According to r2SCAN, BiCuO4 (Cmmm) (+1% biaxial strain in the (001) plane, other dimensions held) (remark: without LO-TO splitting) has a highest-frequency Γ mode without LO–TO splitting of 580 cm^-1.

At the r2SCAN level, cubic Lu3Zr (#221) shows an average DOS within approximately ±0.2 eV of the Fermi level of 1.460 states/eV per atom, a polarization-averaged intraband plasma energy of 2.980 eV and an orientation-averaged ρλ product of 13.55 10⁻¹⁶ Ω m².

At the TM level, rhombohedral GaAsO3 (#160) (remark: doubtful: the cell isn't fully relaxed) shows a V/N of 12.4 Å^3/atom.

According to PET-OMat-S (machine-learned potential), rhombohedral Ba2LaRuO6 (#148) (uniaxial ε_[11-20] = +2%, ε⊥ = 0) (remark: not the ground state) has an energy relative to the unstrained structure of 3.410 meV atom⁻¹ and a longitudinal stress in uniaxial tension (+) or compression (−) of 3.411 GPa.

At the PET-MAD-S 1.6 (machine-learned potential) level, B1 HfN (-2.4% [111] uniaxial strain) shows an energy relative to the unstrained structure of 5.302 meV atom⁻¹ and a longitudinal stress in uniaxial tension (+) or compression (−) of -5.903 GPa.

At the LDA level, monoclinic Mg2ScPd2 (#12) shows an average DOS within approximately ±0.2 eV of the Fermi level of 0.460 states/eV per atom.

At the PBEsol level, triclinic ordered Mg0.5Zn0.5Se0.5S0.5 (#1) (biaxially strained by +2.4% in the (001) plane) shows an energy relative to the unstrained structure of 6.858 meV atom⁻¹ and a mean biaxial stress (tension positive) of 2.081 GPa.

According to AM05, orthorhombic NbWAu2 (#47) has an average DOS within approximately ±0.2 eV of the Fermi level of 0.863 states/eV per atom and an average vF of 4.484 10⁵ m/s.

According to PBEsol, orthorhombic Ag2O3 (#43) (biaxially strained by -2% in the (100) plane) has an energy relative to the unstrained structure of 5.242 meV atom⁻¹ and a mean biaxial stress (tension positive) of -3.461 GPa.

According to r²SCAN+SOC, tetragonal LaPtSi (#109) (biaxially strained by -1% in the (001) plane) has an average DOS within approximately ±0.2 eV of the Fermi level of 0.567 states/eV per atom, an energy relative to the unstrained structure of 2.236 meV atom⁻¹ and a mean biaxial stress (tension positive) of -1.642 GPa.

According to PET-OMAD-S (machine-learned potential), HfNH (F-43m) has an aggregate compressional wave velocity VP of 5.714 km s⁻¹, a speed of sound (shear waves, polycrystal) of 3.337 km s⁻¹ and a ΘD (elastic) of 513.0 K.

At the r2SCAN level, cubic CdO2 (#205) (biaxially strained by -3.6% in the (110) plane) shows a min. optical phonon freq. at Γ (imag. as negative) of 70.12 cm^-1, a mean electronic dielectric constant ε∞ of 3.909 and a long-wavelength refractive index n∞ averaged over polarisation directions of 1.977.

According to PBEsol, trigonal Pt2CuAl6 (#164) (remark: without LO-TO splitting) has a highest-frequency Γ mode without LO–TO splitting of 301 cm^-1.

According to HSE06, orthorhombic In3SbTe2 (#71) has a calculated energy gap of 0.00 eV.

In experiments on BeO (hexagonal, P63mc), the formation enthalpy is -610.9 kJ/mol (293 K). At the RPA@r²SCAN level, cubic BeO (#225) shows an enthalpy of formation of -2.58 eV atom⁻¹.

At the PBEsol level, monoclinic ordered KLiTe0.25Se0.75 (#6) shows an εs of 10.4.

When unstrained AlSb (zincblende, F-43m) is measured, the band gap is 1.6 eV (0 K). At the HSEsol level, AlSb (F-43m) (-2% biaxial strain in the (111) plane) shows a calculated energy gap of 1.51 eV.

At the AM05 level, rhombohedral ordered Sn0.75Si0.25O2 (#148) shows a hole conductivity effective mass (directional harmonic mean) of 2.443 mₑ.

At the MS1 level, tetragonal ordered Rb0.5Na0.5CaP (#99) shows a hole conductivity effective mass (directional harmonic mean) of 0.929 mₑ.

At the rev-vdW-DF2 level, CsSnTe2S (P1) (remark: doubtful: it includes the strain energy of another functional's geometry) shows a formation energy referenced to the P-1 phases of CsSnS3 and CsSnTe3 of 7.948 meV atom⁻¹.

At the PBEsol level, monoclinic IrRhPt10 (#12) (biaxially strained by +1.5% in the (001) plane) shows a min. optical phonon freq. at Γ (imag. as negative) of 84.77 cm^-1.

Experimentally, Na3P (P63/mmc) has a density of 1.74 g/cm³. According to r2SCAN, hexagonal Na3P (#191) has an a-axis length of 5.062 Å, a unit-cell edge length c of 5.480 Å, a mass per unit volume of 1.365 g/cm³ and an average nearest-neighbor distance of 2.831 Å.

According to rVV10, Ge3Te4 (R-3m) (on the lattice of Sn3Te4) has a min. optical phonon freq. at Γ (imag. as negative) of -49.04 cm^-1.

According to PET-OMat-S (machine-learned potential), orthorhombic BeZn3S2Se2 (#35) (biaxially strained by -0.5% in the (001) plane) has an energy relative to the unstrained structure of 0.302 meV atom⁻¹ and a mean biaxial stress (tension positive) of -0.483 GPa.